Calculated properties

unmodified tantalum (110), ordered monolayer of the thiol C12H10S (R-SH → RS* + ½ H2, R = biphenyl-4-yl) | r2SCAN+rVV10 on rev-vdW-DF2 geometries (remark: not checked against measurements; a small difference, which magnifies errors; at one density or more, a packing with broken molecules is lower, so the layer may not last) | ΔE per added molecule (3.72 → 4.35 molecules/nm², ΔE < 0 favorable) -3.6 eV
bare β-Ga2O3(010), ordered monolayer of the sulfonic acid C6H6O3S (R-SO3H → RSO3* + H*, R = phenyl, H* on a surface anion) | r2SCAN+rVV10 on rev-vdW-DF2 geometries (remark: not checked against measurements; the uncoated surface has a lower, rebuilt form; a small difference, which magnifies errors) | ΔE per added molecule (1.46 → 2.91 molecules/nm², ΔE < 0 favorable) -2.8 eV | ΔE per added molecule (2.91 → 4.37 molecules/nm², ΔE < 0 favorable) -2.5 eV
bare (100) surface of TiN, ordered monolayer of the phosphonic acid C11H23O3P (R-PO(OH)2 → RPO3H* + ½ H2, R = undec-10-enyl) | r2SCAN+rVV10 on rev-vdW-DF2 geometries (remark: not checked against measurements; a small difference, which magnifies errors) | ΔE per added molecule (3.20 → 3.74 molecules/nm², ΔE < 0 favorable) -4.9 eV | ΔE per added molecule (3.74 → 4.48 molecules/nm², ΔE < 0 favorable) -3.9 eV
unmodified gold (111), ordered monolayer of the carboxylic acid C7H5F9O2 (R-COOH → RCOO* + ½ H2, R = 1H,1H,2H,2H-perfluorohexyl) | rev-vdW-DF2 (remark: not checked against measurements; without the herringbone reconstruction; a small difference, which magnifies errors) | ΔE per added molecule (2.29 → 2.75 molecules/nm², ΔE < 0 favorable) 0.1 eV | ΔE per added molecule (2.75 → 3.43 molecules/nm², ΔE < 0 favorable) -0.2 eV
uncovered (110) surface of SnO₂ with the rutile structure, ordered monolayer of the phosphonic acid C4H11O3P (R-PO(OH)2 → RPO3H* + H*, R = butyl, H* on a surface anion) | BEEF-vdW on rev-vdW-DF2 geometries (remark: not checked against measurements; sensitive to the slab's thickness; a small difference, which magnifies errors; at one density or more, not every molecule is bonded to the surface; at one density or more, protons moved, so the layer isn't quite the equation's product; at one density or more, a proton has passed between the heads, so the equation gives their average form) | ΔE per added molecule (3.11 → 4.66 molecules/nm², ΔE < 0 favorable) -0.9 eV
pristine α-Al₂O₃(0001), ordered monolayer of the thiol C12H23F3S (R-SH → RS* + H*, R = 12,12,12-trifluorododecyl, H* on a surface anion) | rev-vdW-DF2 (remark: not checked against measurements; a small difference, which magnifies errors; at one density or more, protons moved, so the layer isn't quite the equation's product; at one density or more, includes a rearrangement of the surface; at one density or more, a surface atom has sunk, which raises the work function, and another form may be as low) | ΔE per added molecule (3.41 → 3.83 molecules/nm², ΔE < 0 favorable) -2.8 eV
bare Pt(111), ordered monolayer of the phosphonic acid C8H19O3P (R-PO(OH)2 → RPO3H* + ½ H2, R = octyl) | optB88-vdW on rev-vdW-DF2 geometries (remark: not checked against measurements; a small difference, which magnifies errors; at one density or more, includes a rearrangement of the surface) | ΔE per added molecule (3.75 → 4.28 molecules/nm², ΔE < 0 favorable) -1.5 eV | ΔE per added molecule (4.28 → 5.00 molecules/nm², ΔE < 0 favorable) -2.0 eV
bare Co(0001), ordered monolayer of the thiol C12H26S (R-SH → RS* + ½ H2, R = dodecyl) | optB88-vdW on rev-vdW-DF2 geometries (remark: not checked against measurements; a small difference, which magnifies errors) | ΔE per added molecule (3.81 → 4.76 molecules/nm², ΔE < 0 favorable) -3.1 eV | ΔE per added molecule (4.76 → 5.44 molecules/nm², ΔE < 0 favorable) -3.3 eV
unmodified nickel (111), ordered monolayer of the sulfonic acid C4H10O3S (R-SO3H → RSO3* + ½ H2, R = butyl) | optB88-vdW on rev-vdW-DF2 geometries (remark: not checked against measurements; a small difference, which magnifies errors) | ΔE per added molecule (3.21 → 3.85 molecules/nm², ΔE < 0 favorable) -1.0 eV | ΔE per added molecule (3.85 → 4.81 molecules/nm², ΔE < 0 favorable) -2.0 eV
pristine (001) facet of monoclinic-phase WO₃, ordered monolayer of the phosphonic acid C7H9O3P (R-PO(OH)2 → RPO3H* + H*, R = benzyl, H* on a surface anion) | BEEF-vdW on rev-vdW-DF2 geometries (remark: not checked against measurements; a small difference, which magnifies errors; at one density or more, protons moved, so the layer isn't quite the equation's product) | ΔE per added molecule (1.84 → 3.69 molecules/nm², ΔE < 0 favorable) -1.8 eV
bare monoclinic ZrO2(001), ordered monolayer of the phosphonic acid C18H39O3P (R-PO(OH)2 → RPO3H* + H*, R = octadecyl, H* on a surface anion) | BEEF-vdW on rev-vdW-DF2 geometries (remark: not checked against measurements; the surface may rebuild to a lower form; a small difference, which magnifies errors; at one density or more, includes a rearrangement of the surface; at one density or more, protons moved, so the layer isn't quite the equation's product) | ΔE per added molecule (2.48 → 3.73 molecules/nm², ΔE < 0 favorable) -3.7 eV
bare Ir(111), ordered monolayer of the phosphonic acid C11H25O3P (R-PO(OH)2 → RPO3H* + ½ H2, R = undecyl) | BEEF-vdW on rev-vdW-DF2 geometries (remark: not checked against measurements; a thicker slab probably binds a little more strongly; a small difference, which magnifies errors) | ΔE per added molecule (3.93 → 4.49 molecules/nm², ΔE < 0 favorable) -1.7 eV | ΔE per added molecule (4.49 → 5.24 molecules/nm², ΔE < 0 favorable) 1.2 eV
uncovered (110) surface of TiO₂ with the rutile structure, ordered monolayer of the carboxylic acid C5H10O2 (R-COOH → RCOO* + H*, R = butyl, H* on a surface anion) | r2SCAN+rVV10 on rev-vdW-DF2 geometries (remark: not checked against measurements; sensitive to the slab's thickness; a small difference, which magnifies errors; at one density or more, protons moved, so the layer isn't quite the equation's product) | ΔE per added molecule (2.61 → 3.49 molecules/nm², ΔE < 0 favorable) -1.4 eV
unmodified rhodium (111), ordered monolayer of the thiol C6H5F9S (R-SH → RS* + ½ H2, R = 1H,1H,2H,2H-perfluorohexyl) | BEEF-vdW on rev-vdW-DF2 geometries (remark: not checked against measurements; a small difference, which magnifies errors) | ΔE per added molecule (2.30 → 2.68 molecules/nm², ΔE < 0 favorable) -2.8 eV | ΔE per added molecule (2.68 → 3.22 molecules/nm², ΔE < 0 favorable) -2.1 eV
unmodified niobium (110), ordered monolayer of the thiol C6H6S (R-SH → RS* + ½ H2, R = phenyl) | BEEF-vdW on rev-vdW-DF2 geometries (remark: not checked against measurements; a small difference, which magnifies errors; at one density or more, a ring has leant over, and binds through its carbons) | ΔE per added molecule (3.72 → 4.34 molecules/nm², ΔE < 0 favorable) -3.3 eV
bare WC(0001), ending in W, ordered monolayer of the carboxylic acid C5H10O2 (R-COOH → RCOO* + ½ H2, R = butyl) | rev-vdW-DF2 (remark: not checked against measurements; a small difference, which magnifies errors; at one density or more, a carboxylate has bent over, and binds through its carbon too) | ΔE per added molecule (3.90 → 4.55 molecules/nm², ΔE < 0 favorable) -2.5 eV | ΔE per added molecule (4.55 → 5.47 molecules/nm², ΔE < 0 favorable) -2.8 eV
bare monoclinic HfO2(001), ordered monolayer of the thiol C6H5F9S (R-SH → RS* + H*, R = 1H,1H,2H,2H-perfluorohexyl, H* on a surface anion) | rev-vdW-DF2 (remark: not checked against measurements; the surface may rebuild to a lower form; a small difference, which magnifies errors; at one density or more, includes a rearrangement of the surface) | ΔE per added molecule (1.90 → 2.53 molecules/nm², ΔE < 0 favorable) -1.7 eV
bare (110) surface of RuAl, ordered monolayer of the phosphonic acid C7H9O3P (R-PO(OH)2 → RPO3H* + ½ H2, R = benzyl) | optB88-vdW on rev-vdW-DF2 geometries (remark: not checked against measurements; r2SCAN+rVV10's magnetism here may be an artefact; a small difference, which magnifies errors) | ΔE per added molecule (3.19 → 3.99 molecules/nm², ΔE < 0 favorable) -2.5 eV
bare wurtzite ZnO(10-10), ordered monolayer of the phosphonic acid C11H25O3P (R-PO(OH)2 → RPO3H* + H*, R = undecyl, H* on a surface anion) | r2SCAN+rVV10 on rev-vdW-DF2 geometries (remark: not checked against measurements; a small difference, which magnifies errors; at one density or more, protons moved, so the layer isn't quite the equation's product) | ΔE per added molecule (2.39 → 2.98 molecules/nm², ΔE < 0 favorable) -4.1 eV